According to GGA-PBEsol, orthorhombic intermetallic CaCu$_3$PdZn$_2$ (Fmm2) ((001)-plane biaxial strain: -0.8%) (remark: doubtful) has a DOS near E$_F$ (about ±0.2 eV) of 0.349 states/eV per atom.
According to rev-vdW-DF2, Pd2CuSn (P4/mmm) has a DOS near E$_F$ (about ±0.2 eV) of 0.411 states/eV per atom and a Fermi velocity averaged over the Fermi surface of 6.689 10⁵ m/s.
According to DFT-LDA, cubic intermetallic ZrCu$_4$Cd (F$\bar{4}$3m) has a DOS near E$_F$ (about ±0.2 eV) of 0.211 states/eV per atom.
According to GGA-PBEsol, tetragonal intermetallic Cr$_2$Mn$_3$Al (P4/mmm) (under 2.5 GPa) has a DOS near E$_F$ (about ±0.2 eV) of 0.700 states/eV per atom.
According to r²SCAN, La3Cu2Ga4 (C2/m) has a DOS near E$_F$ (about ±0.2 eV) of 0.566 states/eV per atom.
According to GGA-PBEsol, tetragonal intermetallic Mg$_5$Sc$_3$ (I4/mmm) has a DOS near E$_F$ (about ±0.2 eV) of 0.917 states/eV per atom.
At the GGA-PBEsol level, MoAu4 (I4/mmm) shows a DOS near E$_F$ (about ±0.2 eV) of 0.448 states/eV per atom.
According to HSE, tetragonal intermetallic TiPd$_2$ (I4/mmm) ([100] axis strained uniaxially by +3%) has a DOS near E$_F$ (about ±0.2 eV) of 0.375 states/eV per atom and a Fermi velocity averaged over the Fermi surface of 5.071 10⁵ m/s.
At the AM05 level, NiAs-type VS (P63/mmc) (at 5 GPa) shows a DOS near E$_F$ (about ±0.2 eV) of 0.674 states/eV per atom and a Fermi velocity averaged over the Fermi surface of 3.975 10⁵ m/s.
At the DFT-LDA level, monoclinic cobalt germanide Co$_4$Ge (C2/c) (ISPIN = 1) shows a DOS near E$_F$ (about ±0.2 eV) of 2.278 states/eV per atom.
According to HLE17, InGa2TiP4 (P-42m) (on the lattice of InGa2AlP4) has a DOS near E$_F$ (about ±0.2 eV) of 0.109 states/eV per atom, a spin polarisation in the vicinity of the Fermi level of 100 % and a highest spin magnetic moment among all atomic sites of 0.966 μB.
At the r2SCAN+D3(BJ) level, 2H-TaS2 (P63/mmc) (-1.2% uniaxial strain along [1-100]) shows a DOS near E$_F$ (about ±0.2 eV) of 0.747 states/eV per atom, a strain energy of 1.601 meV per atom and a longitudinal stress in uniaxial tension (+) or compression (−) of -2.287 GPa.
At the GGA-PBEsol level, YSe2 (P42/mnm) shows a DOS near E$_F$ (about ±0.2 eV) of 1.129 states/eV per atom.
At the HSE level, orthorhombic Pb$_2$CSn (Ama2) shows a DOS near E$_F$ (about ±0.2 eV) of 0.270 states/eV per atom.
According to GGA-PBEsol, rhombohedral Hf$_3$Mo$_2$C$_2$N$_3$ (R3m) has a DOS near E$_F$ (about ±0.2 eV) of 0.442 states/eV per atom.
At the WC level, monoclinic magnesium nickel silicide Mg$_2$Ni$_2$Si$_3$ (C2/m) shows a DOS near E$_F$ (about ±0.2 eV) of 0.298 states/eV per atom.
According to v2-sregTM, cubic sodium lithium vanadium hydride Na$_2$LiVH$_6$ (Fm$\bar{3}$m) has a DOS near E$_F$ (about ±0.2 eV) of 0.671 states/eV per atom, a spin polarisation in the vicinity of the Fermi level of 100 % and a highest spin magnetic moment among all atomic sites of 1.698 μB.
According to rMS-RPBEl, orthorhombic intermetallic Ti$_5$Cr (Cmmm) (strained +1.5% in shear between [001] and [010]) has a DOS near E$_F$ (about ±0.2 eV) of 1.164 states/eV per atom.
According to HISS, tetragonal intermetallic Dy$_2$CuGa (P4/mmm) ([001] axis strained uniaxially by -2.25%) (remark: not the ground state) has a DOS near E$_F$ (about ±0.2 eV) of 0.460 states/eV per atom, a spin polarisation in the vicinity of the Fermi level of 5.49 % and a highest spin magnetic moment among all atomic sites of 5.074 μB.
According to r²SCAN, Ru7Ni (Fm-3m) (remark: doubtful) has a DOS near E$_F$ (about ±0.2 eV) of 0.955 states/eV per atom.
At the r2SCAN+rVV10 level, trigonal CSe$_2$ (P$\bar{3}$m1) shows a DOS near E$_F$ (about ±0.2 eV) of 0.569 states/eV per atom, a Fermi velocity averaged over the Fermi surface of 6.227 10⁵ m/s and a structural energy difference relative to the Cmce form of 767.3 meV per atom.
At the LDA (VWN) level, Hf2CrRh (P4/mmm) (on the lattice of Ti2CrRh) shows a DOS near E$_F$ (about ±0.2 eV) of 0.722 states/eV per atom and a Fermi velocity averaged over the Fermi surface of 3.589 10⁵ m/s.
According to N12, cubic beryllium copper sulfide BeCu$_3$S$_4$ (P$\bar{4}$3m) has a DOS near E$_F$ (about ±0.2 eV) of 0.558 states/eV per atom, a G$_H$ of 33.51 GPa, a polycrystalline Young's modulus (Hill) of 90.02 GPa, an elastic tensor component C$_{11}$ of 127.5 GPa, an elastic tensor component C$_{12}$ of 79.75 GPa and an elastic tensor component C$_{44}$ of 42.08 GPa.
At the GGA-PBEsol level, Zr4CoPdP2 (Pm) shows a DOS near E$_F$ (about ±0.2 eV) of 0.705 states/eV per atom.